{"compound": "CoNi3Ge2O8", "space_group": "Pmc21, no. 26", "method": "PBE+U", "cell volume per atom [Å³/atom]": 11.1}